Calculated properties

* TiHfCN (R3m, #160), uniaxial strain ∥ [11-20]: +0.5%: DFT (PBE) calculated E_g 0.00 eV